| Compound | Symmetry | Case | Theory | Remark | Result |
|---|---|---|---|---|---|
| TaNbMoP3 | P3m1 | (0001) biaxial strain, ε = -1% | DFT-PBEsol | - | mean density of states in a window of roughly ±0.2 eV centred on EF 0.385 states/eV per atom; E_strained − E_unstrained 3.207 meV/atom; avg. in-plane stress (+ = tension) -3.171 GPa |
| PtPdNi2Si4 | Pm | - | DFT-PBE | - | mean density of states in a window of roughly ±0.2 eV centred on EF 0.242 states/eV per atom |
| Hf2NbO6 | P-3m1 | -3.6% uniaxial strain along [0001], other dimensions held | DFT-PBEsol | doubtful: the average over energy may be far from the value at the Fermi level itself, and can even change the other way | mean density of states in a window of roughly ±0.2 eV centred on EF 0.699 states/eV per atom |
| SrFeCO2 | P4/mmm | - | RPBE | - | mean density of states in a window of roughly ±0.2 eV centred on EF 0.341 states/eV per atom; DOS spin polarization near EF -1.64 %; largest on-site spin moment 2.268 μ_B |
| Zr2NO | R-3m | - | DFT-r2SCAN | - | mean density of states in a window of roughly ±0.2 eV centred on EF 0.366 states/eV per atom; ⟨vF⟩ 7.386 10⁵ m/s |
| HgIn | R-3m | - | DFT-PBEsol | - | mean density of states in a window of roughly ±0.2 eV centred on EF 0.401 states/eV per atom; ⟨vF⟩ 13.02 10⁵ m/s |
| AgCd2FeO4 | P2/m | - | PBE+D2 | - | mean density of states in a window of roughly ±0.2 eV centred on EF 0.264 states/eV per atom; DOS spin polarization near EF -0.61 %; largest on-site spin moment 3.263 μ_B |
| YNbCoAu | Amm2 | +1.5% uniaxial strain along [001] | WC | - | mean density of states in a window of roughly ±0.2 eV centred on EF 0.530 states/eV per atom; ⟨vF⟩ 3.458 10⁵ m/s |
| AuInAsCl | P3m1 | - | PBEsol+D3 | - | mean density of states in a window of roughly ±0.2 eV centred on EF 0.435 states/eV per atom; ⟨vF⟩ 4.099 10⁵ m/s |
| GaS | Fm-3m | - | DFT (LDA) | - | mean density of states in a window of roughly ±0.2 eV centred on EF 0.413 states/eV per atom; ⟨vF⟩ 8.948 10⁵ m/s |
| IrNiSi | F-43m | - | DFT (LDA) | - | mean density of states in a window of roughly ±0.2 eV centred on EF 0.875 states/eV per atom; ⟨vF⟩ 3.444 10⁵ m/s |
| B20 NiSi | - | - | SCAN | - | mean density of states in a window of roughly ±0.2 eV centred on EF 0.322 states/eV per atom |
| TaNbGa6 | P4/mmm | -1.5% biaxial strain in the (001) plane | DFT-r2SCAN | - | mean density of states in a window of roughly ±0.2 eV centred on EF 0.131 states/eV per atom; E_strained − E_unstrained 8.171 meV/atom; avg. in-plane stress (+ = tension) -5.560 GPa |
| TaRhCo2 | P4/mmm | -0.75% biaxial strain in the (100) plane | DFT-PBE | - | mean density of states in a window of roughly ±0.2 eV centred on EF 0.809 states/eV per atom; ⟨vF⟩ 3.130 10⁵ m/s; E_strained − E_unstrained 1.745 meV/atom; avg. in-plane stress (+ = tension) -2.829 GPa |
| Co3PdPt2 | P3m1 | in the unit cell of Co3PdNi2 | DFT-PBE | - | mean density of states in a window of roughly ±0.2 eV centred on EF 0.907 states/eV per atom; DOS spin polarization near EF -52.63 %; largest on-site spin moment 1.839 μ_B |
| TiNbPt4Al2 | P4/mmm | - | revTPSS | - | mean density of states in a window of roughly ±0.2 eV centred on EF 0.848 states/eV per atom |
| ScAuGe | P63mc | - | DFT (LDA) | doubtful | mean density of states in a window of roughly ±0.2 eV centred on EF 0.182 states/eV per atom |
| Cd3SiS | P3m1 | on the lattice of Ca3SiS | DFT (LDA) | - | mean density of states in a window of roughly ±0.2 eV centred on EF 0.254 states/eV per atom |
| Fe2CoNi | P2/m | +1% uniaxial deformation along [010] | DFT-PBEsol | - | mean density of states in a window of roughly ±0.2 eV centred on EF 0.974 states/eV per atom; ⟨vF⟩ 2.682 10⁵ m/s; DOS spin polarization near EF -61.18 %; largest on-site spin moment 2.516 μ_B; E_strained − E_unstrained 0.356 meV/atom; applied uniaxial stress (σ > 0 for tension) 1.301 GPa |
| CoPdSi2 | P21 | +1.5% uniaxial strain along [010] | DFT-PBEsol | - | mean density of states in a window of roughly ±0.2 eV centred on EF 0.421 states/eV per atom; E_strained − E_unstrained 1.220 meV/atom; applied uniaxial stress (σ > 0 for tension) 2.131 GPa |
| BiTiO3 | Pm-3m | at 4 gigapascals | DFT-PBEsol | - | mean density of states in a window of roughly ±0.2 eV centred on EF 0.439 states/eV per atom |
| Zr2CN | R-3m | (0001)-plane biaxial strain: +1%, cell clamped out of plane | DFT-PBEsol | - | mean density of states in a window of roughly ±0.2 eV centred on EF 0.257 states/eV per atom; ⟨vF⟩ 8.056 10⁵ m/s; E_strained − E_unstrained 4.443 meV/atom; avg. in-plane stress (+ = tension) 5.856 GPa |
| VSn2Se6 | P-3m1 | shear strain of +3.38% between the [11-20] and [0001] directions | DFT (LDA) | - | mean density of states in a window of roughly ±0.2 eV centred on EF 0.394 states/eV per atom; DOS spin polarization near EF 69.35 %; largest on-site spin moment 1.515 μ_B |
| L11 NiCu | - | - | DFT-PBE | - | mean density of states in a window of roughly ±0.2 eV centred on EF 0.845 states/eV per atom; ⟨vF⟩ 3.522 10⁵ m/s |